Computed values

Task: estimate the r²SCAN+rVV10 result for amorphous In37Mg27Sn19W17 oxide (remark: a learned potential made the glass).
Answer: electronic dielectric constant 4.05 and static dielectric constant (electronic + ionic) 18.1